Computed values

Li₄ZnN₂ [R3̄m], (112̄0)-oriented surface, 9.0 Å thick layer | mBEEF (remark: doubtful: it includes the strain energy of another functional's geometry) | γ_surf 0.84 J/m^2
Hf₂CoGe₂ [P4/mbm], (100)-oriented surface, 9.3 Å thick layer | MACE-MPA-0 (machine-learned potential) | γ_surf 1.83 J/m^2
Au₃In₄Sn₂ [I4̄m2], (100)-oriented surface, 9.3 Å thick layer | PBEsol+D3(BJ) (remark: doubtful: it includes the strain energy of another functional's geometry) | γ_surf 1.05 J/m^2
Sc₄RuZnGa₂ [R3̄m], (101̄0)-oriented surface, 6.7 Å thick layer | r²SCAN+SOC (remark: doubtful: it includes the strain energy of another functional's geometry) | γ_surf 1.65 J/m^2
Ba₂AuN [R3̄m], (112̄0)-oriented surface, 10.0 Å thick layer | DFT-HSE06 | γ_surf 0.43 J/m^2
Sc₆ZnTe₂ [P6̄2m], (101̄0)-oriented surface, 6.7 Å thick layer | PET-OMat-S (machine-learned potential) | γ_surf 0.75 J/m^2
Au₆Cu₅In [P2/m], (001)-oriented surface, 13.3 Å thick layer | PET-OMat-S (machine-learned potential) | γ_surf 1.04 J/m^2
Hf₂GaN [R3m], (112̄0)-oriented surface, 4.8 Å thick layer | DFT-PBEsol | γ_surf 2.09 J/m^2
Ag₂GeS₂Te [Imm2], (010)-oriented surface, 17.8 Å thick layer | r²SCAN+D3(BJ) | γ_surf 0.42 J/m^2
RhNi₄ [I4/m], (110)-oriented surface, 7.9 Å thick layer | SevenNet-0 (machine-learned potential) | γ_surf 2.29 J/m^2
Au2GaSb [I-42d], (110) surface, 9.6 Å film | DFT-HSE06 (remark: doubtful: it includes the strain energy of another functional's geometry) | γ_surf 0.42 J/m^2
Sr₃RhIn₃Sn₂ [P6̄2m], (101̄0)-oriented surface, 13.3 Å thick layer | HISS (remark: doubtful: it includes the strain energy of another functional's geometry) | γ_surf 0.69 J/m^2
V3Ga2 [P4/mbm], (100) surface, 9.8 Å film | PET-OMat-S (machine-learned potential) | γ_surf 2.28 J/m^2
TiPd2Zn3 [P4mm], (110) surface, 6.7 Å film | MACE-MPA-0 (machine-learned potential) | γ_surf 1.10 J/m^2
LiCrGe₂O₆ [C2/c], (001)-oriented surface, 10.2 Å thick layer | r²SCAN+rVV10 | γ_surf 1.49 J/m^2
ZrTa₂ [P6₃/mmc], (101̄0)-oriented surface, 4.8 Å thick layer | r²SCAN+D3(BJ) | γ_surf 2.41 J/m^2
TiAl₂ [P6₃/mmc], (101̄0)-oriented surface, 4.4 Å thick layer | HSEsol (remark: doubtful: it includes the strain energy of another functional's geometry) | γ_surf 1.74 J/m^2
Ca₂Pd₂Cu [Immm], (100)-oriented surface, 8.5 Å thick layer | HISS (remark: doubtful: it includes the strain energy of another functional's geometry) | γ_surf 0.93 J/m^2
Fr₂TaOCl₅ [I4mm], (100)-oriented surface, 10.6 Å thick layer | DFT-PBEsol | γ_surf 0.09 J/m^2
Mg₅Ga₂ [C2/c], (001)-oriented surface, 6.8 Å thick layer | DFT-PBEsol | γ_surf 0.80 J/m^2
SrIr₂Si₂ [I4/mmm], (100)-oriented surface, 16.4 Å thick layer | DFT-PBEsol | γ_surf 1.84 J/m^2
Rb₂HOCl [P2₁/m], (100)-oriented surface, 12.5 Å thick layer | DFT-PBEsol | γ_surf 0.18 J/m^2
Ge₄C [R3̄m], (112̄0)-oriented surface, 5.6 Å thick layer | DFT-r2SCAN | γ_surf 0.70 J/m^2
RhNi₄Cu₄ [I4/mmm], (001)-oriented surface, 3.5 Å thick layer | DFT-PBEsol | γ_surf 2.28 J/m^2